{"compound": "reaction HCOOH* → HCO* + OH* on Ru(0001) precovered with 1.3 PhEt per nm²", "system": "1.59 nm² cell, PhEt: ethylbenzene", "method": "r²SCAN+rVV10//rev-vdW-DF2", "remark": "the same calculation in rev-vdW-DF2 missed its lab check on clean surfaces' barriers", "reaction barrier measured from the adsorbed reactant [eV]": 0.13}